Simulation summary

At the the study of a defect (r²SCAN, along one configuration coordinate) level, P on the S site in rhombohedral MgBe2S3 (space group R3m) shows a Huang-Rhys factor of the defect of 15.3 and a width of the acceptor-related luminescence band at room temperature of 0.48 eV.

According to the study of a defect (r²SCAN, along one configuration coordinate), P on the S site in tetragonal Cu4TiS4 (space group I-42m) has a Huang-Rhys factor of the defect of 23.4 and a width of the acceptor-related luminescence band at room temperature of 0.32 eV.

According to the study of a defect (r²SCAN+rVV10, along one configuration coordinate), As on the Se site in ε-indium monoselenide has a Huang-Rhys factor of the defect of 15.1 and a width of the acceptor-related luminescence band at room temperature of 0.26 eV.

At the the study of a defect (r²SCAN+rVV10, along one configuration coordinate) level, P on the S site in triclinic LiCd2Zn2AlS6 (space group P1) shows a Huang-Rhys factor of the defect of 14.2 and a width of the acceptor-related luminescence band at room temperature of 0.37 eV.

According to the study of a defect (r²SCAN+rVV10, along one configuration coordinate), Ge on the As site in aluminum arsenide has a Huang-Rhys factor of the defect of 7.8 and a width of the acceptor-related luminescence band at room temperature of 0.32 eV.

At the the study of a defect (r²SCAN, along one configuration coordinate) level, P on the S site in triclinic Li3Ba3CuZnGe2SiS12 (space group P1) shows a Huang-Rhys factor of the defect of 10.1.

According to the study of a defect (r²SCAN+rVV10, along one configuration coordinate), P on S's site in As4S4 (space group C2/c) has a Huang-Rhys factor of the defect of 14.6 and a width of the acceptor-related luminescence band at room temperature of 0.34 eV.